Calculated properties

- zinc-blende InP in F-43m, cubic, As-for-In substitution (AsIn), charge state +2: r2SCAN + T-matrix (remark: not checked against measurements; the defect's scattering is probably a little low; a weak resonance can come from the cell's size) resonant phonon-scattering frequency 2.9 THz
- rutile GeO<sub>2</sub>, H at an interstitial site complexed with a Ge-site vacancy (H<sub>i</sub>–V<sub>Ge</sub>), charge -2, spin 1/2, about Cs symmetry, nucleus: Ge with 6 O at 1.77 to 1.96 Å, 4.34 Å from the atom with the most spin: r2SCAN on HSE06 geometries quadrupole coupling eQVzz/h of ⁷³Ge 19.8 MHz, net spin on the atom (in its Voronoi cell) -0.001 electrons
- SiH<sub>3</sub>Cl* → SiH<sub>3</sub>* + Cl* on Cu(111): rev-vdW-DF2 (remark: this method missed its lab check) activation barrier from the adsorbed reactant 0.32 eV, energy of the transition state relative to the gas-phase reactant -0.07 eV
- RuO<sub>4</sub> adsorbate on a hydroxylated Y<sub>2</sub>O<sub>3</sub>(111) surface (bixbyite structure) with a bridging OH coverage of 3.1 per nm², undissociated, 0.52 molecules/nm²: r2SCAN+rVV10 (remark: the gap nearly closes, so it's sensitive to the cell and method) shortest bond from adsorbate O to surface Y 2.41 Å, shortest bond from adsorbate Ru to surface O 2.09 Å, shortest hydrogen bond (O-H···O, from the surface's H to the acceptor) 2.18 Å, largest change in Ru-O bond length on adsorption 0.069 Å
- ZnInGaO4 in R3m, Cr on Ga's site: r2SCAN Bader charge of the Cr atom (defect charge +3) 2.23 e, Bader charge of the Cr atom (defect charge +2) 2.16 e, Bader charge of the Cr atom (defect charge +1) 2.05 e, Bader charge of the Cr atom (defect charge 0) 1.86 e
- the aqueous cleavage of the Si-N bond of SiF3-NHSiH3 (a cluster model of silicon nitride) by NH2OH (by its O), 3 further explicit waters, etchant at 1 mol/L, associative path: r2SCAN-D4/SMD//B3LYP-D4 (remark: this method missed its lab check) Gibbs energy of the fourth transition state relative to the separated reactants (H transfer, 25 °C) -1.1 kJ/mol, Gibbs energy of the fourth intermediate relative to the separated reactants (adduct, 25 °C) -23.4 kJ/mol, Gibbs energy of the fifth intermediate relative to the separated reactants (adduct, 25 °C) -46.4 kJ/mol, Gibbs energy of the sixth transition state relative to the separated reactants (Si-N breaks, 25 °C) -25.0 kJ/mol, Gibbs energy of the product complex relative to the separated reactants (25 °C) -47.4 kJ/mol
- Si(001)-(2×1)-H surface in which the nearest equivalent top-layer site not bonded to the reaction site holds one C atom, reaction H* + H* → H2(g) (recombinative desorption) at the two atoms of one dimer (Si-H and Si-H), 2.36 nm² surface cell: HSE06-D3(BJ)//r2SCAN+rVV10 with a CCSD(T) cluster correction (remark: not checked against measurements) reaction energy (to the separated products) 2.13 eV, reaction energy (to the adsorbed products, before desorption) 2.12 eV, desorption energy of the gaseous product 0.01 eV
- gas-phase dissociative electron attachment e⁻ + HfCl(NMe2)2 → HfCl(NMe2)⁻ + NMe2: PBE0-D3(BJ)//ωB97X-D3(BJ) (remark: not checked against measurements) thermochemical threshold energy at 0 K 3.30 eV
- gas-phase reaction SeH(OH) → Se + H2O: transition-state theory on r2SCAN-D4//PBE0-D3(BJ) (remark: not checked against measurements; the products need a change of spin) log10 of the high-pressure rate constant in s⁻¹ (200 °C) -5.6, log10 of the high-pressure rate constant in s⁻¹ (300 °C) -2.3, log10 of the high-pressure rate constant in s⁻¹ (400 °C) 0.0
- AlMe3 adsorbed on bare rutile SnO2(110), undissociated, 0.78 molecules/nm²: r2SCAN+rVV10 (remark: the gap nearly closes, so it's sensitive to the cell and method; at best metastable, as a reacted form is lower in r2SCAN+rVV10) net Bader charge on the adsorbate 0.24 e, vacuum level shift on adsorption -0.06 eV
- (Bi, F) co-doped rutile TiO<sub>2</sub> with 1 Bi replacing Ti and 1 F replacing O in 8 formula units, space group Cm, lowest-energy configuration sampled, fully relaxed at zero pressure, a ≤ b in the parent rutile frame: LDA (remark: not checked against measurements; undoped rutile TiO2 comes out much too soft; includes local shifts around the defects) mean polar displacement of Ti along a 0.017 Å, mean polar displacement of Ti along b 0.017 Å, mean polar displacement of Ti along c 0.002 Å, ionic polarization from formal charges 2.7 μC/cm²
- gaseous MgEt2, name: diethylmagnesium: B2GP-PLYP-D3(BJ)//ωB97X-D3(BJ) (remark: not checked against measurements) vertical ionization energy 7.94 eV, adiabatic ionization energy 7.48 eV, adiabatic electron affinity 0.11 eV, anion vertical detachment energy 0.53 eV
- wurtzite-phase AlN in which 12.5% of the cations are replaced by magnesium and 12.5% by hafnium, with every second basal cation layer left undoped, supercell of Al<sub>36</sub>Mg<sub>6</sub>Hf<sub>6</sub>N<sub>48</sub>, σ<sub>ij</sub> = 0 for all components: r2SCAN static permittivity perpendicular to c (at fixed strain) 8.78, static permittivity along c (at fixed strain) 10.40
- a-TiO<sub>2</sub> (4.1 OH/nm²), reaction O-H* + RuCpEt(CO)2 → O-RuEt(CO)2* + CpH (RuCpEt(CO)2 = dicarbonyl(cyclopentadienyl)(ethyl)ruthenium), 1.46 nm² supercell: ωB97M-V//r2SCAN+rVV10 (remark: not checked against measurements; one patch of a glass that a learned potential made) reaction energy (from the separated reactants to the adsorbed products) -0.09 eV, reaction energy (from the separated reactants to the separated products) 1.14 eV, reaction energy (from the separated reactants to the separated products, with the surface annealed) 0.77 eV, desorption energy of the gaseous product 1.23 eV
- the reaction CH3OH* → CH2OH* + H* on Ir(111) precovered with 3.9 F per nm², 1.03 nm² cell: harmonic transition-state theory on RPBE//rev-vdW-DF2 (remark: any barrier to entering the layer is left out) log10 of the reaction probability per collision from the gas (300 °C, if the layer doesn't block it) -6.9
- gas-phase dissociation AlHMeCl⁻ → AlMeCl⁻ + H: ωB97M-V//ωB97X-D3(BJ) (remark: not checked against measurements) dissociation energy at 0 K 2.36 eV
- N_O in amorphous In-Ga-Zn-O (In:Ga:Zn = 2:1:2), where the host O had one 1.97 Å bond to Zn and two bonds to In of 2.04 and 2.09 Å: r2SCAN (remark: a learned potential made the glass; not checked against measurements, and a related check on crystals missed; one site in one model; in a larger cell the conduction band may take its electrons) transition level above valence band (+1/-1) 1.08 eV
- SiI<sub>3</sub>N(CH<sub>3</sub>)<sub>2</sub> adsorbed on Si-terminated t-MoSi<sub>2</sub>(112): detailed balance with unit sticking on optB88-vdW//rev-vdW-DF2 (remark: the same calculation in rev-vdW-DF2 missed its lab check on binding energies) log10 of the desorption rate constant in s⁻¹ (200 °C) 6.4, log10 of the desorption rate constant in s⁻¹ (300 °C) 8.6, log10 of the desorption rate constant in s⁻¹ (400 °C) 10.1
- ScCu<sub>2</sub> in I4/mmm, tetragonal: RPBE (remark: not checked against measurements) ballistic conductance per area (across the (001) plane) 0.480 ×10¹⁵ S/m², ballistic conductance per area (across the (100) plane) 0.519 ×10¹⁵ S/m², ballistic conductance per area (across the (110) plane) 0.557 ×10¹⁵ S/m², ballistic conductance per area (across the (101) plane) 0.528 ×10¹⁵ S/m², ballistic conductance per area (across the (111) plane) 0.551 ×10¹⁵ S/m², ballistic conductance per area (mean over all planes) 0.529 ×10¹⁵ S/m²
- (Ca, Ta)-codoped w-AlN with Ca on 33.3% and Ta on 16.7% of cation sites, no applied stress, one SQS realization with cell contents Al<sub>24</sub>Ca<sub>16</sub>Ta<sub>8</sub>N<sub>48</sub>: r2SCAN+rVV10 mean Bader charge of Al 2.48 e, mean Bader charge of Ta 2.45 e, mean Bader charge of Ca 1.43 e, mean Bader charge of N -2.12 e
- V_O + S near the interface of a-Al<sub>2</sub>O<sub>3</sub> on a-InGaZnO<sub>4</sub>, at a depth of 1.5 Å in amorphous InGaZnO<sub>4</sub> from interface 1: r2SCAN (remark: one site in one model; a metastable level in HSE06; the glass itself may hold the carrier; the same calculation in HSE06 missed its lab check) transition level above valence band of amorphous InGaZnO4 (+1/0) 0.36 eV
- elementary step CHCHCCHCHCHC* + * → CCHCHCHC* + C<sub>2</sub>H<sub>2</sub>* on Rh(111): r2SCAN+rVV10//rev-vdW-DF2 (remark: the same calculation in rev-vdW-DF2 missed its lab check; the slab's lower magnetic state isn't used) activation barrier from the adsorbed reactant 1.16 eV
- appearance of Cl⁺ from gaseous Mg(SiH<sub>3</sub>)Cl under electron impact (co-products: Mg(SiH<sub>3</sub>) + 2 e⁻): PBE0-D3(BJ)//ωB97X-D3(BJ) (remark: not checked against measurements) thermochemical threshold energy at 0 K 17.69 eV
- second transition state in the aqueous oxidation of the Si-Si bond of SiH2(OH)-Si(OH)3 (a cluster model of silicon) by H2O2, 3 further explicit waters, etchant at 1 mol/L, multistep oxidation; at this point: Si-O forms, Si-Si breaks, O-O breaks and H transfer: ωB97M-V/SMD//B3LYP-D4 Si-Si Wiberg bond order (bond to the leaving group) 0.70, intrinsic atomic orbital charge on the central Si 0.93 e, intrinsic atomic orbital charge on the leaving Si 1.43 e
- gaseous IrCl(OH), name: chloro(hydroxo)iridium: B2GP-PLYP-D3(BJ)//ωB97X-D3(BJ) (remark: not checked against measurements) vertical electron affinity 2.34 eV, adiabatic electron affinity 2.53 eV, anion vertical detachment energy 2.68 eV
- oxygen vacancy in amorphous indium–gallium oxide (In:Ga atomic ratio 1:1), 180-atom supercell, sample 7, E<sub>F</sub> at the CBM, referenced to ½O<sub>2</sub>: DD-PBE0 (remark: a learned potential made the glass; not checked against measurements; corrected for the glass's own relaxation) formation energy at the most stable site (charge +2) 2.79 eV
- S on W's site in free-standing monolayer WS2 (2H) under 2% biaxial compression: dielectric-dependent range-separated hybrid r2SCAN (remark: an unsure charge correction; a charge is only barely stable; such values missed their lab check) transition level above valence band (-1/-2) 3.05 eV, transition level below conduction band (-1/-2) 0.07 eV, transition level relative to the vacuum level (-1/-2) -3.31 eV
- W native oxide, modeled as a-WO<sub>3</sub> with 4.1 OH/nm², reaction O-H* + SiMe2(NMe2)2 → O-SiMe2(NMe2)* + HNMe2 (with further changes of bonds; SiMe2(NMe2)2 = bis(dimethylamino)dimethylsilane), 1.46 nm² supercell: optB88-vdW//r2SCAN+rVV10 (remark: r2SCAN+rVV10 missed its lab check on barriers; a lower path may exist; one patch of a glass that a learned potential made; other bonds change too; the saddle may be that of another motion) transition-state energy (relative to the separated reactants) -1.44 eV, largest barrier from a minimum on the path itself 0.29 eV
- electron-induced dipolar dissociation of gaseous SO<sub>2</sub>Cl into Cl⁻ and SO<sub>2</sub>⁺: PBE0-D3(BJ)//ωB97X-D3(BJ) (remark: not checked against measurements) thermochemical threshold energy at 0 K 9.45 eV
- TiCl<sub>4</sub> adsorbed on tetragonal SrTiO<sub>3</sub>(001) with a hydroxylated SrO termination carrying 3.3 OH shared between two Sr atoms and 3.3 lattice OH per square nanometre, undissociated, 0.83 molecules/nm²: rev-vdW-DF2//r2SCAN+rVV10 (remark: not checked against measurements; the real surface's reconstruction is left out; the surface is metastable, as it has a lower form; a bond of the surface opens) adsorption energy (negative if bound) -3.18 eV
- gaseous GeCl(OH)2, name: chlorodihydroxogermanium: PBE0-D3(BJ)//ωB97X-D3(BJ) (remark: not checked against measurements) vertical ionization energy 9.22 eV, adiabatic ionization energy 8.02 eV, vertical electron affinity 1.95 eV, adiabatic electron affinity 2.95 eV, anion vertical detachment energy 3.81 eV
- a single Ru adatom at an A step (with a square microfacet) of Ru(0001): r2SCAN+rVV10 (remark: this method missed its lab check on metal adatoms; the slab's magnetism may be an artefact) adsorption energy at the step's foot, from the free atom (negative if bound) -6.344 eV